Simulation summary

BaZnSbH in P3m1, No. 156
functional: PBEsol
remark: doubtful
ε_∞ (isotropic average): 12.24
orientationally averaged refractive index in the long-wavelength limit: 3.498

AgCuAl2Te4 in I-42m
functional: PBEsol
B_0: 54 GPa